Crystal & Symmetry & Method & Result \\
\hline
lanthanum iron boride La2Fe3B5 & C2 & r2SCAN & B 2p PDOS per atom integrated over occupied states 2.5; band center ε_2p − EF of occupied B states -3.82 eV \\
Sc3AsTe & P21/m & r2SCAN & Te 5s PDOS per atom integrated over occupied states 1.7; band center ε_5s − EF of occupied Te states -12.73 eV; Te 5p PDOS per atom integrated over occupied states 4.6; band center ε_5p − EF of occupied Te states -4.44 eV \\
actinium cobalt oxide AcCo4O8 & C2/m & r2SCAN+U & Co 3d PDOS per atom integrated over occupied states 7.1; centre of gravity of the occupied Co 3d states with respect to the top of the valence band -2.48 eV; Ac 6d PDOS per atom integrated over occupied states 0.9; centre of gravity of the occupied Ac 6d states with respect to the top of the valence band -3.95 eV; Ac 5f PDOS per atom integrated over occupied states 0.4; centre of gravity of the occupied Ac 5f states with respect to the top of the valence band -3.14 eV \\
calcium actinium indium nitride CaAc2InN & P4/mmm & r2SCAN+rVV10 & Ac 6d PDOS per atom integrated over occupied states 1.9; band center ε_6d − EF of occupied Ac states -1.88 eV; Ac 5f PDOS per atom integrated over occupied states 0.3; band center ε_5f − EF of occupied Ac states -2.01 eV; In 5s PDOS per atom integrated over occupied states 1.2; band center ε_5s − EF of occupied In states -5.10 eV \\